A (10$\bar{1}$0) slab of CrTaN in #157 (slab thickness = 17.5 Å) was studied in DFT (LDA), where its near-Fermi-level density of states (DOS, window half-width ≈ 0.2 eV) equals 0.766 states/eV per atom.